DFT results

With HSE, we obtain for In₂VF₆ in No. 12 (spins alternating (010) planes) a largest spin moment on one atom of 1.009 μB.